With Boltzmann equation in r2SCAN+D4, we obtain for ScSbSe3 (P21/m) a share of the lattice thermal conductivity that is tunnelling between modes at 300 K by the Boltzmann equation in r2SCAN of 2.83 %, a mean lattice thermal conductivity at 300 K by the Boltzmann equation in r2SCAN of 3.85 W/(m K), a mean width of the phonons, as a share of their frequency, in r2SCAN with dispersion forces at 300 K of 1.5 %, a lattice thermal conductivity in its worst direction at 300 K by the Boltzmann equation in r2SCAN of 0.90 W/(m K) and a ratio of the lattice thermal conductivity in r2SCAN with dispersion forces at 300 K in the best direction to that in the worst of 7. With r²SCAN, we obtain for Au2SiO3 (Cmcm) a volume of 15.1 Å³ per atom. With r²SCAN, we obtain for the trigonal Hf3 Mo1 Zn2 (02-21) surface (P-3m1, trigonal) a surface energy of 2.22 J/m². Calculations on chalcopyrite BeSnAs2 (I-42d, tetragonal) with perturbation theory (r2SCAN) yield an electronic permittivity, as AMSET was given it of 11.5. Calculations on Ca3N (P63/mcm) with PBEsol yield an energy of formation of -0.61 eV per atom. With r2SCAN+rVV10, we obtain for the rhombohedral Al2 C3 N6 (10-11) surface (R-3c, rhombohedral) a surface energy of 0.85 J/m². With r²SCAN, we obtain for monoclinic Ga1 Na1 O5 Te1 (C2/c, monoclinic) (gap: HSE06, wavelength: 589, thickness: 500) a calculated Kane energy of the transition across the least direct gap of 0.00 eV. With r²SCAN, we obtain for orthorhombic Ca1 O3 S1 (Pnma, orthorhombic) a density of 2.88 g/cm³, an energy above competing phases of 127 meV/atom and a cohesive energy of 4.98 eV/atom.